| formula | case | theory | remark | result |
|---|---|---|---|---|
| CHCCHCHC(ads) → CCHCHCC(ads) + H(ads) on Al/Cu-terminated η2-CuAl(001) in the b < c < a axis setting | - | rev-vdW-DF2 | not checked against measurements | energy of reaction with all species adsorbed separately 0.37 eV |
| step N₂H₄* → NH₂NH* + H* on hfac-precovered Rh(211) (1.7 hfac/nm²) | 1.78 nm² cell, hfac: hexafluoroacetylacetonate | rev-vdW-DF2 | not checked against measurements; the layer rearranges into a higher form than its reference, and a lower one may exist; the layer has a lower arrangement that the search missed; the search may have missed a lower arrangement of the layer | energy of reaction with all species adsorbed separately 0.14 eV |
| reaction Ru(acac)* → Ru(CH3C(O)CHC(CH2)O)* + H* on Al/Ru-terminated RuAl(110) | acac: acetylacetonate | rev-vdW-DF2 | this method puts whole depositions too far uphill | energy of reaction with all species adsorbed separately -0.50 eV |
| Si(100)(2×1) with two H atoms per dimer (one on each Si) | etch step (*Si)2(*SiH)Si(NH2) + HCl(g) → (*Si)2SiCl(NH2) + *SiH2 (HCl breaking the Si-Si dimer bond), in-plane cell area of 1.18 nm² | r2SCAN+rVV10 | not checked against measurements | reaction energy ΔE_r (product relative to isolated reactants) -1.03 eV |
| α-cristobalite SiO2(101) with 4.9 single silanols per nm² | reaction O-Si(OEt)3* → O-SiH(OEt)2* + MeCH=O (β-hydride elimination; following O-H* + Si(OEt)4 → O-Si(OEt)3* + EtOH; the grafted Si is bonded to one O of the surface), 1.63 nm² cell | ωB97M-V//r2SCAN+rVV10 with a CCSD(T) cluster correction | not checked against measurements | energy change of reaction, final state = separated products 2.34 eV; pre-desorption reaction energy (to adsorbed products) 1.91 eV; desorption energy of the gaseous product 0.43 eV |
| CH₃CH(CH₃)NC(CH₃)N* → CH₃CH(CH₃)NCCH₃* + N*, Al/Cu-terminated θ-CuAl₂(101) | - | RPBE//rev-vdW-DF2 | not checked against measurements; the surface itself rearranges | energy of reaction with all species adsorbed separately 0.29 eV |
| AlF* + H* → Al* + HF* on the Al-terminated Ni₂Al₃(10-11) surface | - | r2SCAN+rVV10//rev-vdW-DF2 | this method puts whole depositions too far uphill | energy of reaction with all species adsorbed separately 1.99 eV |
| Ge(111), with one H on each top Ge atom | etch step (*Ge)3GeCl + Cl2(g) → (*Ge)2GeCl2 + *GeCl (Cl2 breaking the Ge-Ge back bond), 1.25 nm² cell | HSE06-D3(BJ)//r2SCAN+rVV10 with a ωB97M-V cluster correction | not checked against measurements; a ligand bridges two atoms, which the equation doesn't show; other bonds change too | reaction energy ΔE_r (product relative to isolated reactants) -0.44 eV |